First-principles data

Ni(iPr-dad)2 adsorbed on Ni/Si-terminated NiSi(111) precovered with 7.8 Ni per nm², 1.54 nm² cell, iPr-dad: 1,4-diisopropyl-1,4-diazabutadiene / rev-vdW-DF2 / d(Ni_ads–Si_surf), shortest: 2.46 Å / d(N_ads–Ni_surf), shortest: 1.93 Å / d(C_ads–Ni_surf), shortest: 2.07 Å / longest C-C bond length in the adsorbate: 1.53 Å / largest Ni-N bond length inside the adsorbate: 1.99 Å / largest C-N bond length inside the adsorbate: 1.49 Å
Si-terminated NiSi2(111) with 10.4 Si per nm² preadsorbed plus adsorbed atomic Ni, supercell area of 1.15 nm² / rev-vdW-DF2 / d(Ni_ads–Si_surf), shortest: 2.32 Å